We ran HSE06 on the (10-10) face of Ti2Cu3Si (#194) (12.6 Å slab) (remark: doubtful: it includes the strain energy of another functional's geometry) and found that its surface energy is 1.90 J/m². We ran HSE06 on Li2YO6I (R-3) and found that its calculated smallest direct gap is 5.263 eV. We ran LDA on a two-dimensional crystal of YHBrI (#164) (N = 3 layers) (remark: doubtful) and found that its ionization energy is 6.14 eV. When the (11-20) face of Mg2Cd2S3Te (#156) (6.3 Å slab) is calculated with HSE06, the calculated band gap is 2.82 eV. When neutral antisite Mn on the Pt sublattice (Mn_Pt) in ZrMnPt2 (#123) (32-atom supercell, referenced to the pure elements) is calculated with r2SCAN+rVV10 (remark: doubtful: it includes the strain energy of another functional's geometry), the formation energy is 1.36 eV. We ran MS0 on the (11-20) face of GaBNP (#156) (9.5 Å slab) and found that its ionization energy is 5.27 eV. We ran SG4 on the (11-20) face of RhCu3Al6 (#156) (8.3 Å slab) and found that its work function is 4.58 eV. We ran r²SCAN on the (11-20) face of Al3B2As5 (#160) (7.5 Å slab) and found that its ionization energy is 5.39 eV. We ran BEEF-vdW on Co3Ni3Cu (#160) and found that its density of states within about 0.4 eV of the Fermi level is 1.072 states/eV per atom, its spin polarisation near the Fermi level is -64.19 % and its largest spin moment on one atom is 1.696 μB. When Ca replacing Y (Ca_Y) (site 1 of 2) in LaY2Sc3O9 (#1) (1 out of 4) is calculated with r²SCAN, the substitution energy is 3.80 eV. We ran GGA-PBEsol on the (11-20) surface of Zr3TiAs4 (P3m1) (3.7 Å film) and found that its surface energy is 1.26 J/m². We ran HSE06 on the (100) surface of LaIrSbO (P4/nmm) (8.4 Å film) and found that its density of states within about 0.2 eV of the Fermi level is 0.174 states/eV per atom. When the (010) surface of Li2NiO3 (C2/m) (12.6 Å film) is calculated with HSE06 (remark: doubtful: differences from other cells or methods may come from unequal k-meshes, smearings or other settings), the electron affinity is 5.26 eV. We ran AM05 on Pd2AgSb (#225) (remark: doubtful: it includes the strain energy of another functional's geometry) and found that its formation energy is -0.29 eV per atom. We ran WC on the (110) face of HfTe4 (#124) (18.4 Å slab) (remark: doubtful: it includes the strain energy of another functional's geometry) and found that its surface energy is 0.27 J/m². When the (100) face of SrLaCo (#63) (7.8 Å slab) is calculated with GGA-PBEsol, the density of states within about 0.2 eV of the Fermi level is 1.111 states/eV per atom, the spin polarisation near the Fermi level is 4.33 % and the largest spin moment on one atom is 0.533 μB. We ran HSE06 on Hf replacing Zr (Hf_Zr) in K2SnZrSe4 (#10) (1 out of 4) and found that its substitution energy is 0.17 eV. We ran r²SCAN on Ba2PdTe (#74) and found that its electron effective mass is 0.55 electron masses. We ran HSE06 on Ba2Sr2N2FBr (#10) and found that its volume is 24.1 Å³ per atom. We ran GGA-PBEsol on neutral antisite Nb on the Cr sublattice (Nb_Cr) in a sheet of NbCr2Se6 (cell size N_atoms = 27) and found that its height between the outermost atoms is 3.308 Å, its mean outward shift of the defect site's first shell of neighbours is 0.117 Å and its largest shift of a host atom is 0.254 Å. We ran r²SCAN on Ga replacing Si (Ga_Si) in wurtz-stannite Cu2HgSiSe4 (1 out of 4) and found that its lattice constant a is 8.023 Å, its lattice constant b is 6.850 Å, its lattice constant c is 6.615 Å, its mean distance from the doped site to its 4 nearest neighbours is 2.409 Å and its change in volume per atom is 0.730 %. We ran vdW-DF-cx on Ga13Si2Al5B5As25 (P1) (close pair) and found that its calculated widest gap near the Fermi level is 0.825 eV and its calculated gap between filled and empty levels is 0.000 eV. We ran r2SCAN+D3(BJ) on Y substituting for Ba in BaSrSi (Pnma) (1 in 8) and found that its net spin moment of the cell is 0.926 μB and its largest spin moment on one atom is 0.147 μB. When the (100) face of Fe4Ni5 (#139) (11.3 Å slab) is calculated with HSE06, the calculated band gap is 0.00 eV. When the (11-20) face of LiSnBr3 (#161) (7.2 Å slab) is calculated with r²SCAN, the ionization energy is 6.40 eV. When P substituting for S (site 3 of 5) in MgPb2Sn2S5 (R3m) (1 in 15) is calculated with PET-MAD-S 1.6 (machine-learned potential), the substitution energy is 1.52 eV. When Ge replacing S (Ge_S) in SnS2 (tin disulfide) (#141) (1 out of 16) is calculated with r²SCAN (remark: doubtful), the substitution energy is 2.86 eV. We ran r²SCAN on Sc3In2Se6 (#12) and found that its lattice constant a is 6.764 Å, its lattice constant b is 11.71 Å, its lattice constant c is 7.493 Å, its density is 4.924 g/cm³, its mean distance to the nearest neighbour is 2.754 Å and its β of the conventional cell is 107.6 °. When Hf replacing Zr (Hf_Zr) (7-fold site) in Zr5Ge4 (#193) (1 out of 20) is calculated with r²SCAN, the density of states within about 0.4 eV of the Fermi level is 0.479 states/eV per atom. We ran r2SCAN+D3(BJ) on the neutral Mg vacancy (V_Mg) (next to 1 Se and 3 Te) in Mg2Zn3Se4Te (#160) (cell size N_atoms = 40) and found that its calculated gap between filled and empty levels is 0.000 eV. We ran SOGGA on YbNiGa (#62) (remark: doubtful: it includes the strain energy of another functional's geometry) and found that its formation energy is -0.57 eV per atom. We ran vdW-DF-cx on La replacing Mo (La_Mo) in 2H-molybdenum ditelluride (1 out of 8) (remark: doubtful: the moment doesn't fit the electron count, so bands are partly filled on this k-mesh) and found that its net spin moment of the cell is 2.231 μB and its largest spin moment on one atom is 0.376 μB.